{"compound": "amorphous SiO₂ with 4.1 OH per 100 Å² of surface", "system": "full inhibitor layer of CF3COOH (bound by CF3COOH + OH* → C2O2F3* + H2O), 1.45 nm² surface unit cell, packing density 3.4 molecules/nm²", "method": "rev-vdW-DF2//r²SCAN+rVV10", "remark": "r2SCAN+rVV10 missed its lab check on layers' densities and losses; one patch of a glass that a learned potential made; the slab has a lower form", "average energy change of the reaction per molecule [eV]": 0.19, "reaction energy for reinstating the most weakly bound molecule in the layer [eV]": 0.35}